- Cs3KH4O4 (P1): GGA-PBEsol (remark: doubtful: it relaxed to a cell whose proportions differ from the given one's by over 8%) volume 16.7 Å³ per atom